First-principles data

crystal & case & functional & remark & A_iso(²⁹Si) [MHz] & anisotropic ²⁹Si hyperfine constant b (A∥ = a + 2b) [MHz] \\
\hline
4H-silicon carbide & substitutional phosphorus impurity at the silicon site neighboring a substitutional vanadium impurity at the silicon site, 4H polytype, charge 0, spin 1, on the quasi-cubic site of Si and the quasi-cubic site of Si, about C1 symmetry, nucleus: Si with 4 C at 1.84 to 1.90 Å, 3.09 Å from the atom with the most spin & r²SCAN on HSE06 geometries & the isotropic part lacks core polarization & -21.8 & -0.88 \\